Calculated properties

Task: estimate the TASK result for C on O's site near the interface of amorphous Al2O3 on amorphous InGaZn4O7 (6.6 Å into the amorphous InGaZn4O7 from interface 1) (remark: one site in one model; the glass itself may hold the carrier; includes a wider rearrangement of the stack; an unsure charge correction; the same calculation in HSE06 missed its lab check).
Answer: thermodynamic transition level ε(+4/+2) relative to the valence band maximum of amorphous InGaZn<sub>4</sub>O<sub>7</sub> 1.59 eV